Calculated properties

W2Co3Cu [R-3m] was studied in DFT-HSE06, where its calculated band gap equals 0.00 eV.